| Crystal | Space group | Functional | Result | lab value |
|---|---|---|---|---|
| hexagonal PbTe | P6_3/mmc, #194 | HSE06 | theoretical band gap Eg 1.52 eV | PbTe (phase not stated): band gap = 0.3 eV (thermal gap from high-temperature conductivity, approximate, intrinsic conductivity slope) |
| Cu2TiS3 | Cmc21 | r²SCAN | ΔHf -0.88 eV/atom | - |
| hexagonal GaSrAsO | P6_3mc, #186 | r²SCAN | in-plane (ab) hole effective mass 0.39 mₑ; effective mass of holes in the c direction 3.3 mₑ | - |
| Cu2Cr3TaS8 | Pmma | r²SCAN | largest sphere-integrated spin magnetisation 2.75 μ_B; stabilization energy of the best altermagnetic state over the best competing magnetic state -15 meV per magnetic atom | - |